Simulation summary

Calculations on Rb₃I₂Br (P3̄m1) with r2SCAN+rVV10 shifted to the HSE06 gap yield a refractive index at 589 nm (across c) of 1.70 and a refractive index at 589 nm (along c) of 1.71.